First-principles data

Within ωB97X-D3(BJ), gaseous ScEtCl2⁺ (doublet, cation of: dichloro(ethyl)scandium) is found to have a Sc-C distance (center to ligand) of 2.441 Å, a Sc-Cl distance (center to ligand) of 2.216 Å, a smallest C-Sc-Cl angle of 117 degrees, a largest C-Sc-Cl angle of 118 degrees and a Cl-Sc-Cl angle of 125 degrees.
Within PBE0-D3(BJ), gaseous Sc(tBu)Cl2 is found to have a Sc-C distance (centre to ligand) of 2.123 Å, a Sc-Cl distance (centre to ligand) of 2.311 Å, an intrinsic atomic orbital charge on the central Sc of 1.28 e and a Bader charge on the central Sc of 1.91 e.